crystal; space group; system; functional; remark; result
ordered In0.5Al0.5N; No. 156; -1.5% uniaxial deformation along [0001]; WC; -; "energy relative to the unstrained cell 2.623 meV/atom; uniaxial stress, positive in tension -4.150 GPa"
KLaO6Ru2; No. 121; (001) in-plane biaxial strain of +1.5%; MACE-MPA-0 (machine-learned potential); -; "energy relative to the unstrained cell 3.093 meV/atom; mean in-plane stress, positive in tension 2.660 GPa"
AlGaN5Sc3; No. 44; (010) in-plane biaxial strain of +0.75%; DFT-r2SCAN; -; "energy relative to the unstrained cell 1.636 meV/atom; mean in-plane stress, positive in tension 3.298 GPa"
ClCs3I3Rb; No. 166; (10-10) in-plane biaxial strain of +2%; DFT-PBEsol; -; "energy relative to the unstrained cell 2.519 meV/atom; mean in-plane stress, positive in tension 0.465 GPa"
romarchite (OSn); -; (001) in-plane biaxial strain of +3%; rev-vdW-DF2; doubtful; energy relative to the unstrained cell 14.83 meV/atom
OSTi2; No. 44; -1% uniaxial deformation along [100]; MACE-MPA-0 (machine-learned potential); -; "energy relative to the unstrained cell 0.933 meV/atom; uniaxial stress, positive in tension -2.225 GPa"
CuK5Sb2; No. 166; (0001) in-plane biaxial strain of +1.2%; DFT-PBEsol; -; "energy relative to the unstrained cell 1.378 meV/atom; mean in-plane stress, positive in tension 0.513 GPa"
CoPd; P4/mmm; +1% biaxial strain in the (001) plane; MACE-MPA-0 (machine-learned potential); -; "energy relative to the unstrained cell 1.751 meV/atom; mean in-plane stress, positive in tension 2.051 GPa"
PbSZr; No. 129; (001) in-plane biaxial strain of -3%; PET-OMAD-S (machine-learned potential); -; "energy relative to the unstrained cell 29.45 meV/atom; mean in-plane stress, positive in tension -7.937 GPa"
O2SbTl; No. 99; (001) in-plane biaxial strain of -2.25%; PBE+D3(BJ); -; "energy relative to the unstrained cell 9.953 meV/atom; mean in-plane stress, positive in tension -3.757 GPa"
delta-AlH3O3; -; (001) in-plane biaxial strain of +1%; MACE-MPA-0 (machine-learned potential); -; "energy relative to the unstrained cell 1.049 meV/atom; mean in-plane stress, positive in tension 2.363 GPa"
Ba2ZrTiO6; Fm-3m; +1.5% uniaxial strain along [110], other dimensions held; PET-OMat-S+D3(BJ) (machine-learned potential); -; "energy relative to the unstrained cell 2.796 meV/atom; uniaxial stress, positive in tension 4.243 GPa"